Calculated properties

Crystal, Symmetry, Theory, Remark, Proportion of the equilibrium particle surface occupied by the dominant facet type [%]
Ta3Nb, "P4/mmm, tetragonal", r2SCAN, 57% if the elements aren't told apart, 37
Ti3VC4, Cmmm, r2SCAN, 100% if the elements aren't told apart, 68
Fe3Co4Ge, "P4/mmm, tetragonal", r2SCAN, 61% if the elements aren't told apart, 35
Mn3Co3Ga2, "R3m, rhombohedral", r2SCAN, 49% if the elements aren't told apart, 26
Sc5As4S, "Immm, orthorhombic", r2SCAN, 100% if the elements aren't told apart, 67
D0a Cu3Al, -, r2SCAN, 41% if the elements aren't told apart, 29
MoOsBe, Ima2, r2SCAN, 52% if the elements aren't told apart, 27
Pd2Cu, "Immm, orthorhombic", r2SCAN, 61% if the elements aren't told apart, 33
La4Sb3Cl, I4/mmm, r²SCAN+rVV10, 98% if the elements aren't told apart, 68
LiHf3As4, "P2/c, monoclinic", r2SCAN, 95% if the elements aren't told apart, 61.6
LuSc2, "Cmcm, orthorhombic", r²SCAN+rVV10, 52% if the elements aren't told apart, 38
Nd3Sb2Se, "Immm, orthorhombic", r²SCAN+rVV10, 100% if the elements aren't told apart, 67